First-principles data

According to DFT-PBEsol, RhCuAl2 intermetallic (Fm-3m, No. 225) (remark: doubtful) has an electron-phonon interaction constant lambda of 0.538.
According to DFT (r2SCAN), L12 YAl3 (Pm-3m, No. 221) has an electron-phonon interaction constant lambda of 0.253 and a mean free path l_e of conduction electrons at room temperature of 18.39 nm.